Within LC-ωPBE-D3(BJ)/SMD//B3LYP-D4, the aqueous cleavage of the Ga-O bond of Ga(OH)2(H2O)-OSn(OH)3 (a cluster model of an oxide of In, Ga, Zn or Sn, such as IGZO or ITO) by oxalic acid (3 further explicit waters, etchant at 1 mol/L, a path on which the metal first binds the new group) (remark: this method missed its lab check; includes the metal's uptake of water; the metal may hold too few waters; forms with a further bridge, which can be much lower, were left out) is found to have a ΔG_PC relative to isolated reactants (T = 25 °C) of -116.4 kJ/mol.
Within PBE0-D3(BJ)/SMD//B3LYP-D4, the reaction in which H2O2 in water oxidizes the indium–arsenic bond of the InAs model cluster In(OH)2(H2O)-AsH2 (1 further explicit water, etchant at 1 mol/L, multistep oxidation) (remark: this method missed its lab check; includes the metal's uptake of water; the metal may hold too few waters) is found to have a ΔG_PC relative to isolated reactants (T = 25 °C) of -249.6 kJ/mol.
Within r²SCAN-D4/SMD//B3LYP-D4, the cleavage of the Si–O bond by aqueous HF2⁻ in the SiF3-OSi(OH)3 cluster model of SiO2 (4 further explicit waters, etchant at 1 mol/L, associative path) (remark: this method missed its lab check) is found to have a ΔG_PC relative to isolated reactants (T = 25 °C) of -56.5 kJ/mol.
Within LC-ωPBE-D3(BJ)/SMD//B3LYP-D4, the aqueous cleavage of the Si-O bond of SiF3-OSiH3 (a cluster model of SiO2) by HF (2 further explicit waters, etchant at 1 mol/L, associative path) (remark: this method missed its lab check) is found to have a ΔG_PC relative to isolated reactants (T = 25 °C) of 15.2 kJ/mol.
the Si-O bond-breaking step in wet etching of low-k SiCOH (modeled by the Si(CH3)(OH)2-OSiH3 cluster) by aqueous H2F3⁻ (3 further explicit waters, etchant at 1 mol/L, associative path) was studied in PBE0-D3(BJ)/SMD//B3LYP-D4 (remark: this method missed its lab check), where its ΔG_PC relative to isolated reactants (T = 25 °C) equals 8.0 kJ/mol.
hydrolytic cleavage of the silicon–oxygen bond of the SiO2 model compound Si(OH)F2-OSiH3 by H3O⁺ in aqueous acid (1 further explicit water, etchant at 1 mol/L, associative path) was studied in ωB97M-V/C-PCM//B3LYP-D4 (remark: this method missed its lab check; with so few waters the separated reactants lie too high, so the etchant seems too reactive), where its ΔG_PC relative to isolated reactants (T = 25 °C) equals 52.3 kJ/mol.
the reaction in which H2O2 in water oxidizes the germanium–silicon bond of the SiGe model cluster GeH2(SiH3)-SiH3 (6 further explicit waters, etchant at 1 mol/L, multistep oxidation) was studied in ωB97M-V/SMD//B3LYP-D4 (remark: this method missed its lab check), where its ΔG_PC relative to isolated reactants (T = 25 °C) equals -392.9 kJ/mol.
the aqueous cleavage of the Si-O bond of SiF-O at a corner of the prism Si6O9, on the edge between its two triangles, whose other corners bear H (a cluster model of SiO2) by acid hydrolysis with H3O⁺ (3 further explicit waters, etchant at 1 mol/L, associative path) was studied in r²SCAN-D4/SMD//B3LYP-D4 (remark: this method missed its lab check; probably too high, as the hydronium must stay beside the bond), where its ΔG_PC relative to isolated reactants (T = 25 °C) equals 32.8 kJ/mol.
Within ωB97M-V/C-PCM//B3LYP-D4, aqueous NH2O⁻ cleavage of the Si-Sb bond of the SiH2(OH)-SbH2 cluster, a model of antimony-doped silicon (3 further explicit waters, etchant at 1 mol/L, associative path) (remark: this method missed its lab check) is found to have a ΔG_PC relative to isolated reactants (T = 25 °C) of -81.5 kJ/mol.
Si-Ge bond breaking by F⁻(aq) in SiGe modeled as a Si(GeH3)(OH)2-GeH3 cluster (2 further explicit waters, etchant at 1 mol/L, associative path) was studied in PBE0-D3(BJ)/SMD//B3LYP-D4 (remark: this method missed its lab check), where its ΔG_PC relative to isolated reactants (T = 25 °C) equals -61.5 kJ/mol.
Within ωB97M-V/C-PCM//B3LYP-D4, the aqueous Si(OH)2F-OSi(OH)3 + HF reaction (Si–O cleavage, SiO2 cluster model) (6 further explicit waters, etchant at 1 mol/L, associative path) (remark: this method missed its lab check) is found to have a ΔG_PC relative to isolated reactants (T = 25 °C) of 16.8 kJ/mol.
Within r²SCAN-D4/SMD//B3LYP-D4, Si-O bond breaking by F⁻(aq) in SiO2 modeled as a SiF3-OSiH3 cluster (2 further explicit waters, etchant at 1 mol/L, associative path) (remark: this method missed its lab check) is found to have a ΔG_PC relative to isolated reactants (T = 25 °C) of -39.7 kJ/mol.